Simulation summary

We ran ωB97M-V//r2SCAN+rVV10 on the reaction O-H* + Ru(EtCp)(NC4H4) → O-Ru(EtCp)* + pyrrole (Ru(EtCp)(NC4H4) = (ethylcyclopentadienyl)(pyrrolyl)ruthenium) at a full inhibitor layer of (dimethylamino)trimethylsilane (bound by SiMe3(NMe2) + H* → SiC3H9* + C2H7N; 2.8 per nm²), less one molecule per cell, on amorphous SiO2 with 4.1 OH per nm² (1.45 nm² cell) (remark: not checked against measurements; from a constrained structure, not a true saddle; one patch of a glass that a learned potential made; the slab has a lower form; the top may be a constrained point on the way into the layer) and found that its transition-state energy referenced to the reactants at infinite separation is 0.38 eV, its ΔE‡ (from the adsorbed state) is 1.22 eV and its ΔE$_{TS}$, inhibited minus uninhibited surface, each at its best site is 0.71 eV.
We ran optB88-vdW//r2SCAN+rVV10 on the reaction MoCl5 → MoCl4* + Cl* at a full inhibitor layer of pentanenitrile (bound by BuCN → C5H8N* + ½ H2; 2.8 per nm²), less one molecule per cell, on clean (100) surface of TiN (supercell area of 1.78 nm²) (remark: not checked against measurements; an unconfirmed saddle; its electronic state is in doubt) and found that its transition-state energy referenced to the reactants at infinite separation is -4.65 eV, its ΔE‡ (from the adsorbed state) is 0.38 eV and its ΔE$_{TS}$, inhibited minus uninhibited surface, each at its best site is 0.42 eV.
When the reaction [C4H9S]* + HfCl4 → Cl* + [C4H9S]HfCl3 at a full inhibitor layer of butanethiol (bound by BuSH + NH2* → C4H9S* + NH3; 3.8 per nm²), less one molecule per cell, on aminated monoclinic HfO$_2$(001) with 3.8 × 10¹⁴ cm⁻² bridging NH$_2$ and 3.8 × 10¹⁴ cm⁻² bridging OH (supercell area of 1.06 nm²) is calculated with rev-vdW-DF2//r2SCAN+rVV10 (remark: not checked against measurements; the slab has a lower form), the energy of the separated products relative to the separated reactants is 0.57 eV.
We ran rev-vdW-DF2//r2SCAN+rVV10 on (tert-butylimido)tris(dimethylamido)tantalum adsorbed on a full inhibitor layer of aniline (bound by aniline → C6H6N* + ½ H2; 2.7 per nm²) on clean (110) facet of W (supercell area of 1.48 nm²) (remark: not checked against measurements) and found that its E$_{ads}$ of the molecule (negative = bound) is -0.84 eV.